Calculated properties

thermal ALD cycle TiCl4 → purge → (CH3)3CNH2 → purge for TiN on the N/Ti-terminated (100) surface of TiN, doses: 10 Pa for 2 s then 100 Pa for 10 s, with 5 s purges by a mean-field microkinetic model on rev-vdW-DF2 (worse than guessing on published processes) (remark: this model missed its lab check; the model lacks some of a nitride's states, so a lack of growth may be false; no growth of TiN; that may be false, as this functional puts deposition too far uphill) => net N loading per cycle at T = 400 °C 0.00 atoms/nm², net Ti loading per cycle at T = 400 °C 0.00 atoms/nm²